Compound & Space group & System & Functional & Remark & Result \\
\hline
ZrO$_{2}$($\bar{1}$11) (monoclinic, clean surface) & - & O atom (bonded to O, and to 2 Zr of the surface) of intact adsorbed O3, areal coverage of 0.75 per square nanometer & r2SCAN ΔSCF on r2SCAN+rVV10 geometries & its lab check passed, but had no case like this & O 1s BE shift from the substrate line (initial-state part only) 1.47 eV \\
an N vacancy near the interface of Si3N4 on the polar faces of Al0.25Ga0.75N & - & 5.9 Å into the Al0.25Ga0.75N from interface 2, the N face, (000-1), of Al0.25Ga0.75N against Si3N4, at a site bonded to 2 Al + 2 Ga & HSE06 hybrid DFT & one site in one model & net magnetic moment (spin only) in charge state 0 1 μB; minimum Al-Ga distance across the vacancy (q = 0) 2.93 Å; peak single-atom spin from Hirshfeld population analysis, on Ga, in the 0 charge state 0.21 μB \\
polar orthorhombic (Pca21) HfO2 with Mg on 6.25% of the cation sites and Mo on 6.25% of the cation sites & - & stress-free, one quasi-random Hf28Mg2Mo2O64 cell, uniform polarization reversal with oxygen crossing the cation planes, through Pbcm & GGA-PBEsol & the same calculation in r2SCAN+rVV10 missed its lab check; real films switch at far lower fields & theoretical intrinsic coercivity from the steepest slope of the polarization-reversal path, forward 17.1 MV/cm; E$_{c}$,int from the path's maximum slope, backward direction 16.1 MV/cm \\
titanium monosilicide & Pnma & vacancies created by randomly removing Si atoms, starting from ferromagnetic order, with defects on 12% of silicon positions, or 6.2 out of 100 sites in the crystal & r2SCAN on PBEsol geometries & this functional tends to overestimate metals' moments; relaxed without spin & average local moment magnitude 0.06 μB; maximum magnitude of the on-site magnetic moment 0.95 μB \\
added In atom in a-Ga$_{2}$O$_{3}$ & - & total charge +3, sample mean over the set of cells & r2SCAN meta-GGA & a learned potential made the glass & Bader charge of In at the transition state of migration 1.90 e; net spin moment at the transition state of migration 0.0 μB; nearest-neighbor distance of In at the transition state of migration 1.97 Å; distortion energy of the amorphous matrix at the saddle point for migration 6.42 eV \\
amorphous In-Ga oxide (In:Ga = 1:5) & - & O atom (bonded to 3 Ga at 1.83 to 2.30 Å), defect-free, quenched sample 6 & r2SCAN with semicore states & such values missed their lab check; a learned potential made the glass & ¹⁷O quadrupole coupling constant (C_Q) 5.57 MHz \\
carborundum & F$\bar{4}$3m & undissociated screw dislocation with interstitial F at its core,, Burgers vector 1/2⟨110⟩, line along ⟨110⟩, core structure: glide set, reconstructed with a double period, one defect per 12.3 Å of line & dielectric-dependent r2SCAN hybrid on r2SCAN geometries & the same calculation in r2SCAN missed its lab check in Si & dislocation binding energy of the defect with charge +1, positive if attractive 6.28 eV \\
gas-phase oxygen transfer Ir(hfac)(CO) + N2O → IrO(hfac)(CO) + N2 & - & hfac: hexafluoroacetylacetonate & r2SCAN-D4//ωB97X-D3(BJ) & the same calculation in ωB97M-V missed its lab check on activation energies; strong spin-orbit coupling is left out; a far lower saddle may exist & Δ‡H at 298 K (singlet PES, referenced to separated reactants) -25.6 kJ/mol \\
NiI$_{2}$(ads) on the mixed Ni–Si termination of NiSi(010) (unit cell edges b < a < c) & - & - & rev-vdW-DF2 & this method missed its lab check & adsorbate binding energy (negative = attractive) -4.43 eV; formation energy with Ni(s), HI(g) and H$_{2}$(g) as reference states -3.55 eV \\
OH-covered monoclinic HfO$_{2}$($\bar{1}$11) (2.3 terminal OH nm⁻², 2.3 bridging OH nm⁻²) & - & band of the wag of CH2 bonded to C and Ga (mixed with the rock of CH3 bonded to C; 2 modes per cell) at the reacting site after the step O-H* + GaEt3 → O-GaEt2* + C2H6, cell covering 1.3 square nanometres & rev-vdW-DF2 & not checked against measurements; the product may have lower forms & IR intensity per cell with the field normal to the surface 0.3 km/mol \\
beta-trisilicon tetranitride & - & Si$_{\mathrm{N}}$-B$_{\mathrm{Si}}$, 3-fold Si-coordinated N site, mean distance 1.73 Å, total magnetic moment 1 μB for q = +1 and 0 μB for q = 0 & HISS & the same atoms are lower as another defect; from an extrapolated curve; such barriers missed their lab check, and real ones can be far lower & hole capture barrier E$_{b}$ (classical, CCD, initial charge state q = 0) 0.37 eV \\
MoN & Pnma & Ca on Mo's site & r2SCAN meta-GGA & not checked against measurements; the perfect host can distort, which makes this less sure & solution energy of Ca relative to bulk Ca and bulk Mo -0.07 eV \\
Mo3Si & Pm-3n & dissolved Cr, rich limits set by the pure elements or spontaneous vacancies, ignoring other compounds & r2SCAN meta-GGA & this method missed its lab check & equilibrium E$_{a}$ for Mo-vacancy-assisted diffusion from the ground-state site, Mo-rich 4.87 eV; equilibrium activation energy Q for diffusion via Mo vacancies in the Si-rich limit, measured from its lowest-energy site 4.43 eV \\
clean Cu(111) surface & - & C atom (bonded to H and 2 C, and to Cu of the surface; one of 3 alike) of intact adsorbed (1,3-cyclohexadiene)(methylcyclopentadienyl)iridium, areal coverage of 0.67 per square nanometer & r2SCAN+rVV10 & partly dissociated, with a bond stretched by over 18% & C–H bond length 1.08 Å; length of the shortest carbon–carbon bond 1.39 Å; maximum C–C bond length 1.48 Å; adsorbate–substrate bond distance d(C–Cu) 2.29 Å; z coordinate relative to the highest non-hydrogen atom of the slab without adsorbate 2.4 Å \\
ordered Hf$_{0.5}$Zr$_{0.5}$O$_{2}$ & Pc & Ta$_{\mathrm{Hf}}$-Al$_{\mathrm{Hf}}$, polar orthorhombic phase, Hf and Zr in alternate (001) planes, charge -1, spin 1/2, about C1 symmetry, nucleus: Zr with 7 O at 2.02 to 2.31 Å, 3.43 Å from the atom with the most spin & PBEsol on HSE06 geometries & not checked against measurements & quadrupolar coupling constant of ⁹¹Zr -27.8 MHz \\
HfO$_{2}$:Y (Pca2₁, 12.5% cation-site substitution, 3.12% of O sites vacant for charge balance) & - & coherently strained (111) film, -2% biaxial, disorder represented by one Hf$_{28}$Y$_{4}$O$_{62}$ quasirandom cell, single ferroelectric domain, 1-axis long, 3-axis parallel to the fluorite-referenced polarization & DFT-LDA & not checked against measurements & substrate-clamped piezoelectric constant d$_{33}$,f in the out-of-plane direction -1.73 pm/V \\